Calculations on NiPtSi2 (space group Pmc21) with r2SCAN yield a calculated band gap of 0.00 eV.
With PBEsol, we obtain for ordered Cd0.25Hg0.25Zn0.5S (space group Amm2) a S-wave velocity of the polycrystalline material of 2.096 km s⁻¹ and a Debye temperature (elastic) of 250.5 K.
With HSE06, we obtain for ZrCo2Ge2 (space group I4/mmm) (+1.6% biaxial strain in the (110) plane) a calculated band gap of 0.00 eV.
With HSE06, we obtain for Mg2HgO3 (space group C2/m) a calculated band gap of 2.91 eV.